La4RuAu in C2/c by PET-OMAD-S (machine-learned potential) → G_Hill 9.98 GPa, VRH-averaged elastic modulus E 27.66 GPa, Poisson's ratio (Voigt–Reuss–Hill average) 0.385, longitudinal sound speed in the polycrystalline material 2.523 km/s, speed of sound (shear waves, polycrystal) 1.090 km/s, θD from the mean sound velocity 120.6 K
LaFe2C2 in Fddd by PET-OMat-S (machine-learned potential) → G_Hill 74.85 GPa, VRH-averaged elastic modulus E 198.9 GPa, Poisson's ratio (Voigt–Reuss–Hill average) 0.329, longitudinal sound speed in the polycrystalline material 6.214 km/s, speed of sound (shear waves, polycrystal) 3.138 km/s, θD from the mean sound velocity 457.5 K
Sr2TaNO3 in Cmcm by MACE-MPA-0 (machine-learned potential) → G_Hill 63.05 GPa, VRH-averaged elastic modulus E 161.1 GPa, Poisson's ratio (Voigt–Reuss–Hill average) 0.277, longitudinal sound speed in the polycrystalline material 5.582 km/s, speed of sound (shear waves, polycrystal) 3.099 km/s, θD from the mean sound velocity 415.7 K
RbAgO2 in Cmcm by optPBE-vdW → G_Hill 12.88 GPa, VRH-averaged elastic modulus E 33.75 GPa, Poisson's ratio (Voigt–Reuss–Hill average) 0.310, longitudinal sound speed in the polycrystalline material 3.289 km/s, speed of sound (shear waves, polycrystal) 1.725 km/s, θD from the mean sound velocity 206.2 K
LaLu3O6 in Cm by r²SCAN → G_Hill 55.02 GPa, VRH-averaged elastic modulus E 146.3 GPa, energy relative to the composition-weighted average of Lu2O3 and La2O3 in their P-3m1 forms 22.08 meV/atom, Poisson's ratio (Voigt–Reuss–Hill average) 0.330, longitudinal sound speed in the polycrystalline material 4.865 km/s, speed of sound (shear waves, polycrystal) 2.452 km/s
Pd4Ni5 in I4/mmm by MEAM (force field) → G_Hill 67.73 GPa, VRH-averaged elastic modulus E 181.4 GPa, elastic constant C11 294.8 GPa, elastic constant C12 105.5 GPa, elastic constant C13 160.8 GPa, elastic constant C33 246.1 GPa
WTi3O8 in Immm by GGA-PBEsol (remark: doubtful) → G_Hill 103.0 GPa, VRH-averaged elastic modulus E 269.5 GPa, Poisson's ratio (Voigt–Reuss–Hill average) 0.308, longitudinal sound speed in the polycrystalline material 7.897 km/s, speed of sound (shear waves, polycrystal) 4.161 km/s, θD from the mean sound velocity 630.7 K
Hg2Zn3SeTe4 in R3m by PET-MAD-S 1.6 (machine-learned potential) → G_Hill 18.69 GPa, VRH-averaged elastic modulus E 49.24 GPa, elastic constant C11 73.36 GPa, elastic constant C12 30.80 GPa, elastic constant C13 27.99 GPa, elastic constant C33 84.76 GPa
Li4Ta7Nb5O32 in P1 by GGA-PBEsol → G_Hill 63.01 GPa, VRH-averaged elastic modulus E 158.9 GPa, Γ-point frequency of the computational cell's topmost phonon branch 905.0 1/cm, energy relative to the composition-weighted average of LiNb3O8 and LiTa3O8 in their P21/c forms -0.592 meV/atom, Poisson's ratio (Voigt–Reuss–Hill average) 0.261, longitudinal sound speed in the polycrystalline material 5.313 km/s
In4GaPSb4 in Cm by PET-OMat-S+D3(BJ) (machine-learned potential) → G_Hill 21.83 GPa, VRH-averaged elastic modulus E 56.57 GPa, Poisson's ratio (Voigt–Reuss–Hill average) 0.295, empirical-model Hv 3.297 GPa, longitudinal sound speed in the polycrystalline material 3.700 km/s, speed of sound (shear waves, polycrystal) 1.994 km/s
IrRh4 in R-3m by PET-OMAD-S (machine-learned potential) → G_Hill 194.6 GPa, VRH-averaged elastic modulus E 478.7 GPa, elastic constant C11 574.6 GPa, elastic constant C12 167.1 GPa, elastic constant C13 146.9 GPa, elastic constant C33 585.8 GPa
TaNb2Ge6 in C222 by MACE-MPA-0 (machine-learned potential) → G_Hill 113.0 GPa, VRH-averaged elastic modulus E 281.1 GPa, Poisson's ratio (Voigt–Reuss–Hill average) 0.244, longitudinal sound speed in the polycrystalline material 6.054 km/s, speed of sound (shear waves, polycrystal) 3.524 km/s, θD from the mean sound velocity 459.3 K